First-principles data

Formula	Theory	Remark	Result
single Ru adatom at a triangular-microfacet step edge (B step) on the (0001) face of Re	transition-state theory on RPBE with r2SCAN+rVV10's prefactor	the same calculation in r2SCAN+rVV10 missed its lab check on barriers	hop frequency per pathway for crossing the descending step at 25 °C 33 s⁻¹; hop frequency per pathway for crossing the descending step at 100 °C 5400 s⁻¹; hop frequency per pathway for crossing the descending step at 250 °C 1.8e+06 s⁻¹; hop frequency per pathway for crossing the descending step at 400 °C 4.6e+07 s⁻¹
single Pd adatom at a triangular-microfacet step edge (B step) on the (111) face of Au	transition-state theory on RPBE with r2SCAN+rVV10's prefactor	the same calculation in r2SCAN+rVV10 missed its lab check on barriers	hop frequency per pathway for crossing the descending step at 25 °C 5500 s⁻¹; hop frequency per pathway for crossing the descending step at 100 °C 300000 s⁻¹; hop frequency per pathway for crossing the descending step at 250 °C 2.8e+07 s⁻¹; hop frequency per pathway for crossing the descending step at 400 °C 3.6e+08 s⁻¹
single Au adatom at an A step (with a square microfacet) of Ag(111)	transition-state theory on RPBE with r2SCAN+rVV10's prefactor	the same calculation in r2SCAN+rVV10 missed its lab check on barriers	hop frequency per pathway for crossing the descending step at 25 °C 1.4e+07 s⁻¹; hop frequency per pathway for crossing the descending step at 100 °C 1.4e+08 s⁻¹; hop frequency per pathway for crossing the descending step at 250 °C 1.8e+09 s⁻¹; hop frequency per pathway for crossing the descending step at 400 °C 7.8e+09 s⁻¹
isolated In adatom at a close-packed step edge of Al(100)	transition-state theory on RPBE with r2SCAN+rVV10's prefactor	the same calculation in r2SCAN+rVV10 missed its lab check on barriers	hop frequency per pathway for crossing the descending step at 25 °C 120000 s⁻¹; hop frequency per pathway for crossing the descending step at 100 °C 3.4e+06 s⁻¹; hop frequency per pathway for crossing the descending step at 250 °C 1.4e+08 s⁻¹; hop frequency per pathway for crossing the descending step at 400 °C 1.1e+09 s⁻¹
single Mn adatom at a triangular-microfacet step edge (B step) on the (0001) face of Mg	transition-state theory on RPBE with r2SCAN+rVV10's prefactor	the same calculation in r2SCAN+rVV10 missed its lab check on barriers; only a scale, as the barrier is under 3 kT	hop frequency per pathway for crossing the descending step at 400 °C 6e+10 s⁻¹
single Fe adatom at an A step (with a square microfacet) of Cu(111)	transition-state theory on PBEsol with r2SCAN+rVV10's prefactor	the same calculation in r2SCAN+rVV10 missed its lab check on barriers	hop frequency per pathway for crossing the descending step at 25 °C 0.38 s⁻¹; hop frequency per pathway for crossing the descending step at 100 °C 150 s⁻¹; hop frequency per pathway for crossing the descending step at 250 °C 130000 s⁻¹; hop frequency per pathway for crossing the descending step at 400 °C 5.5e+06 s⁻¹
single Mg adatom at an A step (with a square microfacet) of Pt(111)	transition-state theory on RPBE with PBEsol's prefactor	the same calculation in r2SCAN+rVV10 missed its lab check on barriers	hop frequency per pathway for crossing the descending step at 25 °C 8.6e+06 s⁻¹; hop frequency per pathway for crossing the descending step at 100 °C 1.1e+08 s⁻¹; hop frequency per pathway for crossing the descending step at 250 °C 2.2e+09 s⁻¹; hop frequency per pathway for crossing the descending step at 400 °C 1.1e+10 s⁻¹
single Au adatom at an A step (with a square microfacet) of Pd(111)	transition-state theory on r2SCAN+rVV10 with PBEsol's prefactor	this method missed its lab check on barriers; the slab's magnetism may be an artefact	hop frequency per pathway for crossing the descending step at 25 °C 41000 s⁻¹; hop frequency per pathway for crossing the descending step at 100 °C 1.3e+06 s⁻¹; hop frequency per pathway for crossing the descending step at 250 °C 6.9e+07 s⁻¹; hop frequency per pathway for crossing the descending step at 400 °C 6.2e+08 s⁻¹
single Mn adatom at an A step (with a square microfacet) of Rh(111)	transition-state theory on PBEsol	the same calculation in r2SCAN+rVV10 missed its lab check on barriers	hop frequency per pathway for crossing the descending step at 25 °C 7100 s⁻¹; hop frequency per pathway for crossing the descending step at 100 °C 350000 s⁻¹; hop frequency per pathway for crossing the descending step at 250 °C 3e+07 s⁻¹; hop frequency per pathway for crossing the descending step at 400 °C 3.5e+08 s⁻¹
single Mo adatom at a triangular-microfacet step edge (B step) on the (0001) face of Co	transition-state theory on r2SCAN+rVV10 with RPBE's prefactor	this method missed its lab check on barriers	hop frequency per pathway for crossing the descending step at 25 °C 2600 s⁻¹; hop frequency per pathway for crossing the descending step at 100 °C 190000 s⁻¹; hop frequency per pathway for crossing the descending step at 250 °C 2.4e+07 s⁻¹; hop frequency per pathway for crossing the descending step at 400 °C 3.6e+08 s⁻¹